formula & space group & case & theory & remark & result \\
\hline
La$_{2}$IrPdAu & P4/nmm, No. 129 & Mössbauer hyperfine parameters of 193Ir & DFT-r2SCAN & - & Ir quadrupole splitting 1.70 mm/s; V$_{zz}$(Ir) 11.0 ×10²¹ V/m²; asymmetry parameter of the electric field gradient at Ir 0.00 \\
Cr$_{2}$CoRh$_{9}$ & P4/mmm, No. 123 & - & r2SCAN+SOC & - & Cr orbital moment for magnetization along the c axis 0.009 Bohr magnetons; m$_{orb}$(Cr) for M ∥ a 0.007 Bohr magnetons \\
La3Pt4Au2 & C2/m & - & DFT-r2SCAN & - & V$_{zz}$(Au) 23.6 ×10²¹ V/m²; asymmetry parameter of the electric field gradient at Au 0.73; magnitude of the Au quadrupole coupling constant 312 MHz; highest zero-field quadrupole resonance frequency of the Au nuclei 169 MHz \\
Ba$_{5}$Bi$_{2}$O$_{10}$ & Cc, No. 9 & hole-type charge carriers & r2SCAN+SOC & The holes are so heavy that they may hop rather than move in bands, which the calculation assumes & Seebeck coefficient (1e+18 cm⁻³ doping, 900 K) 868 μV K⁻¹; Seebeck coefficient (1e+19 cm⁻³ doping, 900 K) 671 μV K⁻¹; Seebeck coefficient (1e+20 cm⁻³ doping, 900 K) 473 μV K⁻¹; Seebeck coefficient (1e+21 cm⁻³ doping, 900 K) 275 μV K⁻¹ \\
Pd$_{14}$PtAl & Amm2, No. 38 & - & r2SCAN+SOC & - & magnetocrystalline anisotropy K 0.17 MJ/m³; magnetic anisotropy ΔE 0.017 meV per magnetic atom; magnetocrystalline anisotropy field μ₀H_A 2.0 T; hardness parameter κ 2.19; upper bound on (BH)_max 9 kJ/m³ \\
scheelite-type ScVO$_{4}$ & - & Fe on the Sc site & r2SCAN with HSE06 band edges & - & ε(3+/0) − E$_{v}$ 0.72 eV; E$_{c}$ − ε(3+/0) 3.26 eV \\
CdZn$_{2}$Te$_{3}$ & Cc, No. 9 & - & r2SCAN+rVV10 & - & square root of the a-axis mean-square displacement of Te at 298 K 0.113 Å; b-axis RMS displacement of Te at 298 K 0.112 Å; rms displacement of Te along c at 298 K 0.113 Å \\
Cm B4C(010) on Fm-3m PbSe(100) & - & - & r2SCAN+rVV10 & - & interfacial dipole energy 0.60 eV \\
Ge7Si9 & Pm & - & HSE06+SOC & - & intrinsic Seebeck coefficient along the direction of highest electrical conductivity at 900 K 63 μV K⁻¹ \\
K$_{2}$Au$_{2}$Se$_{3}$ & C2/c, No. 15 & Mössbauer hyperfine parameters of 197Au & r2SCAN+rVV10 & - & Au quadrupole splitting -5.28 mm/s; V$_{zz}$(Au) -49.8 ×10²¹ V/m²; asymmetry parameter of the electric field gradient at Au 0.02 \\
AgCuIn2Se4 & I-42m & - & HSE06+SOC & - & intrinsic carrier density at room temperature 3.7e+13 per cm³; intrinsic carrier density at 600 K 3.8e+16 per cm³ \\
Te(10$\bar{1}$0) [P3$_{1}$21]/FeGa$_{3}$(101) [P4$_{2}$/mnm] stack & - & - & r2SCAN+rVV10 & - & W$_{sep}$ 1.50 J/m^2; interfacial dipole energy 0.19 eV \\
melt-quenched amorphous CoZrB (atomic ratio Co:Zr:B = 86:8:6) & - & - & DFT-r2SCAN & a learned potential made the glass; the density missed its lab check & mean coordination by solid-angle shells 12.315; mean bond length by solid-angle shells 2.53 Å \\
NiPd$_{6}$Cu & C2/m, No. 12 & - & r2SCAN+SOC & - & magnetocrystalline anisotropy K 0.20 MJ/m³; magnetic anisotropy ΔE 0.14 meV per magnetic atom; magnetocrystalline anisotropy field μ₀H_A 2.0 T; hardness parameter κ 1.97; upper bound on (BH)_max 13 kJ/m³ \\
Cd$_{3}$Zn$_{2}$TeSe$_{4}$ & Imm2, No. 44 & - & r2SCAN+rVV10 & - & square root of the a-axis mean-square displacement of Te at 298 K 0.144 Å; b-axis RMS displacement of Te at 298 K 0.122 Å; rms displacement of Te along c at 298 K 0.146 Å; square root of the a-axis mean-square displacement of Se at 298 K 0.117 Å; b-axis RMS displacement of Se at 298 K 0.114 Å; rms displacement of Se along c at 298 K 0.122 Å \\
Ni2CuAgN & P4/mmm & - & DFT-r2SCAN & - & modulus of rigidity 71.8 GPa; Young's modulus 192 GPa; Poisson coefficient 0.33; A$_{U}$ 0.26 \\